Computed values

orthorhombic PtSi in Pnma; r²SCAN; Im ε<sub>inter</sub> at ħω = 0.5 eV 32; Im ε<sub>inter</sub> at ħω = 0.75 eV 11; Im ε<sub>inter</sub> at ħω = 1 eV 13; Im ε<sub>inter</sub> at ħω = 1.25 eV 10; Im ε<sub>inter</sub> at ħω = 1.5 eV 9.7; Im ε<sub>inter</sub> at ħω = 2 eV 12
K<sub>2</sub>U<sub>2</sub>NpS<sub>6</sub> in C2/m; r²SCAN+rVV10; calculated insulating-spin bandgap 3.54 eV